{"compound": "Bi2Si3O9", "space_group": "P63/m, hexagonal", "method": "GW (G0W0@HSE06)", "calculated VBM–CBM gap [eV]": 6.06}